Ba2SCl2 in P-3m1, No. 164 by DFT-LDA → effective mass of electrons 0.59 m_e
Mg2ScNbO6 in R3, No. 146 by WC → effective mass of electrons 2.08 m_e
Ca2PBr in R-3m, No. 166 by GLLB-SC → effective mass of electrons 0.48 m_e
CrFeF6 in R-3 by PBEsol+U (remark: not the ground state; doubtful) → effective mass of electrons 4.10 m_e
Mg4GeS2O3 in Cm, No. 8 by r2SCAN meta-GGA → effective mass of electrons 0.47 m_e
Ga4Te5Se in P1, No. 1 by DFT (PBEsol) (remark: doubtful) → effective mass of electrons 0.21 m_e
Mg3NBi in Pm-3m, No. 221 by DFT-LDA → effective mass of electrons 0.18 m_e
SrCaI3Br in C2/m, No. 12 by HLE17 → effective mass of electrons 1.30 m_e
Sc2InAlN4 in P4mm by TASK → effective mass of electrons 0.34 m_e
RbLiHgTe in F-43m, No. 216 by AM05 → effective mass of electrons 0.31 m_e
MgB2SiO6 in R-3, No. 148 by r2SCAN meta-GGA → effective mass of electrons 1.25 m_e
Ag2Al2S2TeSe in P1, No. 1 by r2SCAN meta-GGA → effective mass of electrons 0.20 m_e
CsRbLiInH6 in P3m1 by mBEEF (remark: doubtful: the cell isn't fully relaxed) → effective mass of electrons 0.47 m_e
Ba2SrO3 in P-3m1, No. 164 by DFT-LDA → effective mass of electrons 0.49 m_e
MgAs2 in I4122, No. 98 by TASK (remark: doubtful) → effective mass of electrons 0.20 m_e
LuSbCl6 in C2, No. 5 by rVV10 → effective mass of electrons 2.86 m_e
Ga2CS in I-42d, No. 122 by DFT-LDA → effective mass of electrons 0.36 m_e
CuInSiTe4 in I-4 by AM05 (remark: doubtful) → effective mass of electrons 0.45 m_e
Mg2Hf2GeO8 in C2, No. 5 by AM05 (remark: doubtful) → effective mass of electrons 0.82 m_e
Li2CdSnS4 in I-42m, No. 121 by HSE06 hybrid DFT → effective mass of electrons 0.26 m_e
Rb2Li2ZnCdSe4 in C222, No. 21 by r2SCAN meta-GGA → effective mass of electrons 0.22 m_e
Ba3SrO8 in Immm, No. 71 by DFT (PBEsol) → effective mass of electrons 0.60 m_e
K3Au3P2 in R-3m, No. 166 by r2SCAN+D4 (remark: doubtful) → effective mass of electrons 0.31 m_e
Cs2CaMnBr6 in P-3m1, No. 164 by r2SCAN+rVV10 → effective mass of electrons 1.56 m_e